Formula & Space group & Method & Result \\
\hline
C5H9DyN2O8 & C2221 & r2SCAN+rVV10 & C 2p electron count per atom (filled states) 2.0; centre of gravity of the occupied C 2p states with respect to the top of the valence band -5.53 eV; O 2p electron count per atom (filled states) 4.7; centre of gravity of the occupied O 2p states with respect to the top of the valence band -2.60 eV \\
Ca2MgNiGa6 & P-3m1 & DFT-r2SCAN & Ni 3d electron count per atom (filled states) 8.9; nickel 3d band centre (filled states only, Fermi level at zero) -2.28 eV; Ga 4s electron count per atom (filled states) 1.3; gallium 4s band centre (filled states only, Fermi level at zero) -6.21 eV; Ga 4p electron count per atom (filled states) 2.5; gallium 4p band centre (filled states only, Fermi level at zero) -2.91 eV \\